Calculated properties

Compound, Space group, System, Functional, "dNN(Be) at the dislocation core, q = -1 [Å]", "Loewdin partial charge of the beryllium atom at the dislocation core, for overall defect charge -1 [e]", "m_Hirshfeld(Be) at the dislocation core, q = -1 [μB]", Lowest-energy site to core center distance (q = -1) [Å], "Excess Voronoi volume, in the undecorated dislocation core, of the lowest-energy site for defect charge -1 [%]"
elemental silicon, #227, "Be substituting for Si at the 90° Shockley partial, Burgers vector 1/6⟨112⟩, line along ⟨110⟩, glide plane (111), core structure: glide set, with the double-period reconstruction, one defect per 15.4 Å of line", r²SCAN, 2.25, 1.34, 0.12, 0.9, 2.3